| crystal | system | theory | remark | initial-state Ga 1s core-level shift (CLS) from the mean Ga binding energy in the defect-free film [eV] | initial-state Ga 1s core-level binding energy shift relative to the same atom in the defect-free structure [eV] |
|---|---|---|---|---|---|
| a-Ga-Zn-O (cation ratio Ga:Zn = 2:1) | Ga atom (neighbours O at 1.81, 1.82, 1.89 and 2.05 Å; nearest metal Zn at 2.81 Å; 2.94 Å from the defect) at an O vacancy (charge +2; the missing O was bonded to 2 Ga and 1 Zn; nearest metals Zn at 2.4 Å, Ga at 2.5 Å, Ga at 2.8 Å, Ga at 2.9 Å and Zn at 3.3 Å) | r2SCAN | not checked against measurements; a learned potential made the glass; without the cell's charged background, about 0.2 eV higher per unit of positive charge; with the core hole its sign may differ | 0.55 | 0.62 |